Computed values

| compound | functional | density of states within about 0.2 eV of the Fermi level [states/eV per atom] | mean Fermi velocity [10⁵ m/s] |
|---|---|---|---|
| CsCl-type lanthanum monotelluride | AM05 | 1.036 | 3.746 |